Computed values

When a Ba1 Ga2 Pd5(100) slab (#71) (film thickness 9.9 Å) is calculated with WC (remark: doubtful: it includes the strain energy of another functional's geometry), the E$_{surf}$ is 1.13 J/m². We ran DFT (r2SCAN) on an Al2 Ga2 In1 N5(110) slab (#107) (film thickness 4.3 Å) and found that its E$_{surf}$ is 1.02 J/m². When a Fe1 La1 P2 Ru1(100) slab (#119) (film thickness 3.9 Å) is calculated with MACE-MPA-0 (machine-learned potential), the E$_{surf}$ is 1.44 J/m². We ran DFT (PBEsol) on an Ag2 Be1 Sn1 Te4(100) slab (#121) (film thickness 12.1 Å) and found that its E$_{surf}$ is 0.46 J/m². When a Ge6 Nb1 Ti2(001) slab (#21) (film thickness 6.7 Å) is calculated with r2SCAN+D3(BJ), the E$_{surf}$ is 2.02 J/m². When a Cu2 S3 Si1(010) slab (#44) (film thickness 10.8 Å) is calculated with DFT (PBEsol), the E$_{surf}$ is 0.33 J/m². When a Mg2 Pd1(100) slab (#140) (film thickness 6.3 Å) is calculated with PET-OMat-S (machine-learned potential), the E$_{surf}$ is 1.10 J/m². When a Ca1 La5(110) slab (#123) (film thickness 7.7 Å) is calculated with r2SCAN+SOC (remark: doubtful: it includes the strain energy of another functional's geometry), the E$_{surf}$ is 0.68 J/m². We ran DFT (PBEsol) on a Ga2 Ge1 Te1(110) slab (#122) (film thickness 8.4 Å) and found that its E$_{surf}$ is 0.58 J/m². When the (100) surface of Zr2BN (Cmcm) (8.3 Å film) is calculated with HISS (remark: doubtful: it includes the strain energy of another functional's geometry), the E$_{surf}$ is 2.89 J/m². When a Bi1 S2 Sc1(010) slab (#15) (film thickness 5.5 Å) is calculated with hybrid DFT (HSE06) (remark: doubtful: it includes the strain energy of another functional's geometry), the E$_{surf}$ is 0.58 J/m². When an Al1 Co2 Cu2(001) slab (#139) (film thickness 7.1 Å) is calculated with DFT (r2SCAN) (remark: doubtful), the E$_{surf}$ is 1.83 J/m². We ran PET-MAD-S 1.6 (machine-learned potential) on a B2 ThSb(110) slab (film thickness 13.5 Å) and found that its E$_{surf}$ is 0.76 J/m². When a Na1 Ni1 O2(010) slab (#14) (film thickness 13.5 Å) is calculated with r2SCAN+rVV10, the E$_{surf}$ is 1.39 J/m². We ran SOGGA on the (100) surface of RbMoPO5Cl (P4/nmm) (6.5 Å film) (remark: doubtful: it includes the strain energy of another functional's geometry) and found that its E$_{surf}$ is 0.16 J/m². We ran HISS on an Al2 Mo1(001) slab (#63) (film thickness 7.3 Å) (remark: doubtful: it includes the strain energy of another functional's geometry) and found that its E$_{surf}$ is 2.57 J/m².